Simulation summary

- InScZnO₄ (R3m): PBEsol V/N 13 Å^3/atom
- Ga5As4Sb (Cm): PET-MAD-S 1.6 (machine-learned potential) lowest Γ-point phonon frequency excluding acoustic modes (imaginary reported as negative) 62.96 cm-1
- Nb₂CN(010) surface (Pmmn), 4.4 Å thin film: PBEsol (remark: doubtful) D(E) averaged from about 0.2 eV below to about 0.2 eV above EF 0.680 states/eV per atom
- CdZn₅S₃Te₃ (P3m1), neutral vacancy on the tellurium sublattice (next to 4 Zn), 36-atom supercell, referenced to the pure elements: LDA (remark: doubtful) formation energy 2.8 eV
- Zr₂TiN₃(10-10) surface (P-3m1), 8.2 Å thin film: PBE D(E) averaged from about 0.2 eV below to about 0.2 eV above EF 0.542 states/eV per atom
- L21 Ru₂FeSn, neutral iron on the ruthenium site, 32 atoms per supercell: r²SCAN+rVV10 D(E) averaged from about 0.4 eV below to about 0.4 eV above EF 0.468 states/eV per atom, spin polarization near EF 11.98 %, total spin magnetic moment of the cell 36.41 Bohr magnetons, maximum spin magnetic moment on a single atom 3.292 Bohr magnetons
- Mo₂SSe₂Te (P3m1), neutral vacancy on the sulfur sublattice, 24-atom supercell, referenced to the pure elements: PET-MAD-S 1.6+D3(BJ) (machine-learned potential) formation energy 3.7 eV
- WCu₅ (P6₃22): MACE-MPA-0 (machine-learned potential) lowest Γ-point phonon frequency excluding acoustic modes (imaginary reported as negative) 57.77 cm-1
- CsCl-type FeRh: PBEsol magnetic moment per atom 2.1 μ_B/atom [measured: saturation moment per atom 1.85 μB (CsCl-type, polycrystal, 52.0 at.% Rh; high-temperature ferromagnetic phase, extrapolated to 0 K, magnetization)]
- Ru₄Co₃ (R-3m): PBEsol heat of formation 0.2 eV atom⁻¹
- AuInTe₂(11-20) surface (P3m1), 9.1 Å thin film: PBE+D3(BJ) calculated band gap Eg 0.9 eV
- MgCdTe₂(11-20) surface (P3m1), 7.0 Å thin film: LDA valence band maximum below the vacuum level 5.8 eV